Simulation summary

r²SCAN gives the recoil ejection of Cl from the surface of clean Ge(100)-p(2×2) buckled-dimer surface after addition of 6.3 HCl per nm² (outermost Cl coordinated to 1 Ge of the surface, kicked straight out along the normal, lateral cell area 1.28 nm², 0 K) (remark: Bader's method divides the host's own bonds unreliably) an average QTAIM charge of the Ge atoms directly bonded to it before the impulse of 1.20 e.